DFT results

formula, system, method, remark, out-of-plane IR intensity per cell [km/mol]
"SiO₂(101) (α-cristobalite, 4.9 single silanols/nm²)", "band of the torsion of OH bonded to Si (one mode per cell) at the reacting site before the step O-HfBr3* + H2S → O-HfBr2(SH)* + HBr (earlier: HfBr4 binds at O-H and loses Br as HBr), 1.6 nm² per periodic cell", PBEsol, not checked against measurements, 1.8